Calculated properties

r2SCAN+SOC predicts that holes in Ag2ZnSiO4 (space group Pc) (remark: The undoped crystal's own electrons and holes change the coefficient by 10 μV/K or more up to 10¹⁹ per cm³ at 900 K, and the second set's often at heavier doping and lower temperature too. Those values, of which some even have their sign reversed, hang on the gap, and on giving electrons and holes the same relaxation time. r2SCAN usually makes a gap too narrow. HSE06 gives these bands a gap of 2.18 eV; The holes are so heavy that they may hop rather than move in bands, which the calculation assumes) has a thermopower S with 1e+18 carriers/cm³ at 300 K of 759 μV K⁻¹, a thermopower S with 1e+19 carriers/cm³ at 300 K of 561 μV K⁻¹, a thermopower S with 1e+20 carriers/cm³ at 300 K of 364 μV K⁻¹ and a thermopower S with 1e+21 carriers/cm³ at 300 K of 176 μV K⁻¹.
r2SCAN+SOC predicts that mobile electrons in Ti<sub>3</sub>GeO<sub>8</sub> (space group C222) has a peak τ-scaled power factor σS²/τ at 300 K of 10 ×10¹⁰ W/(m K² s), a peak τ-scaled power factor σS²/τ at 600 K of 21 ×10¹⁰ W/(m K² s) and a peak τ-scaled power factor σS²/τ at 900 K of 30 ×10¹⁰ W/(m K² s).